Calculated properties

Calculations on a (100)-oriented RbK2PtO4 surface in I-4m2, no. 119 (t_film = 15.8 Å) with MACE-MPA-0 (machine-learned potential) yield a surface energy of 0.52 J/m^2.